Computed values

## Hf2V3Fe (space group R-3m), Ta substituting for Hf, 1 in 8
vdW-DF-cx results
remark: doubtful: it includes the strain energy of another functional's geometry
energy of substitution: -0.1 eV